| formula | symmetry | case | functional | remark | surface energy γ [J/m^2] |
|---|---|---|---|---|---|
| orthorhombic copper germanium selenide | - | (100) facet, 10.1 Å film | r2SCAN | doubtful: it includes the strain energy of another functional's geometry | 0.35 |
| C49-titanium disilicide | - | (001) facet, 5.4 Å film | PET-OMAD-S (machine-learned potential) | - | 1.94 |
| Ga2CO | R3m, No. 160 | (11-20) facet, 4.9 Å film | WC | doubtful: it includes the strain energy of another functional's geometry | 1.48 |
| CuPt-ordered Al0.5Ga0.5As | - | (11-20) facet, 8.0 Å film | r2SCAN | doubtful: it includes the strain energy of another functional's geometry | 0.78 |